Simulation summary

amorphous Ti50Cu50; DFT-r2SCAN (remark: a learned potential made the glass; this method failed its lab check); thermal conductivity at 300 K: 4.74 W m⁻¹ K⁻¹; electron thermal conductivity at 300 K: 3.93 W m⁻¹ K⁻¹; κL(300 K): 0.81 W m⁻¹ K⁻¹
amorphous tungsten-boron alloy (76 at.% W and 24 at.% B); DFT-r2SCAN (remark: a learned potential made the glass; this method failed its lab check); thermal conductivity at 300 K: 5.20 W m⁻¹ K⁻¹; electron thermal conductivity at 300 K: 4.64 W m⁻¹ K⁻¹; κL(300 K): 0.57 W m⁻¹ K⁻¹
amorphous W₅Ir₄Ta alloy; DFT-r2SCAN (remark: a learned potential made the glass; this method failed its lab check); thermal conductivity at 300 K: 5.13 W m⁻¹ K⁻¹; electron thermal conductivity at 300 K: 4.52 W m⁻¹ K⁻¹; κL(300 K): 0.61 W m⁻¹ K⁻¹
amorphous zirconium-copper alloy (76 at.% Zr and 24 at.% Cu); DFT-r2SCAN (remark: a learned potential made the glass; this method failed its lab check); thermal conductivity at 300 K: 5.37 W m⁻¹ K⁻¹; electron thermal conductivity at 300 K: 4.75 W m⁻¹ K⁻¹; κL(300 K): 0.62 W m⁻¹ K⁻¹
amorphous Mg70Cu28.5Au1.5; DFT-r2SCAN (remark: a learned potential made the glass; this method failed its lab check); thermal conductivity at 300 K: 11.6 W m⁻¹ K⁻¹; electron thermal conductivity at 300 K: 11.0 W m⁻¹ K⁻¹; κL(300 K): 0.59 W m⁻¹ K⁻¹
amorphous tungsten-tantalum alloy (79 at.% W and 21 at.% Ta); DFT-r2SCAN (remark: a learned potential made the glass; some cells are partly ordered; this method failed its lab check); thermal conductivity at 300 K: 5.84 W m⁻¹ K⁻¹; electron thermal conductivity at 300 K: 5.22 W m⁻¹ K⁻¹; κL(300 K): 0.62 W m⁻¹ K⁻¹
amorphous nickel-titanium-tantalum-nitrogen (68 at.% Ni, 12 at.% Ti, 11 at.% Ta and 9 at.% N); DFT-r2SCAN (remark: a learned potential made the glass; this method failed its lab check); thermal conductivity at 300 K: 5.17 W m⁻¹ K⁻¹; electron thermal conductivity at 300 K: 4.44 W m⁻¹ K⁻¹; κL(300 K): 0.73 W m⁻¹ K⁻¹
amorphous zirconium-nickel-molybdenum alloy (72 at.% Zr, 22 at.% Ni and 6 at.% Mo); DFT-r2SCAN (remark: a learned potential made the glass; this method failed its lab check); thermal conductivity at 300 K: 5.44 W m⁻¹ K⁻¹; electron thermal conductivity at 300 K: 4.84 W m⁻¹ K⁻¹; κL(300 K): 0.60 W m⁻¹ K⁻¹
amorphous molybdenum-silicon alloy (77 at.% Mo and 23 at.% Si); DFT-r2SCAN (remark: a learned potential made the glass; this method failed its lab check); thermal conductivity at 300 K: 6.04 W m⁻¹ K⁻¹; electron thermal conductivity at 300 K: 5.33 W m⁻¹ K⁻¹; κL(300 K): 0.71 W m⁻¹ K⁻¹
amorphous palladium-copper-silicon alloy (81 at.% Pd, 5 at.% Cu and 14 at.% Si); DFT-r2SCAN (remark: a learned potential made the glass; this method failed its lab check); thermal conductivity at 300 K: 9.32 W m⁻¹ K⁻¹; electron thermal conductivity at 300 K: 8.65 W m⁻¹ K⁻¹; κL(300 K): 0.66 W m⁻¹ K⁻¹
amorphous calcium-zirconium-magnesium-phosphorus alloy (70 at.% Ca, 20 at.% Zr, 5 at.% Mg and 5 at.% P); DFT-r2SCAN (remark: a learned potential made the glass; the alloy has partly unmixed; this method failed its lab check); thermal conductivity at 300 K: 6.18 W m⁻¹ K⁻¹; electron thermal conductivity at 300 K: 5.78 W m⁻¹ K⁻¹; κL(300 K): 0.39 W m⁻¹ K⁻¹
amorphous Mo72Ni16Nb12; DFT-r2SCAN (remark: a learned potential made the glass; some cells are partly ordered; this method failed its lab check); thermal conductivity at 300 K: 7.41 W m⁻¹ K⁻¹; electron thermal conductivity at 300 K: 6.57 W m⁻¹ K⁻¹; κL(300 K): 0.83 W m⁻¹ K⁻¹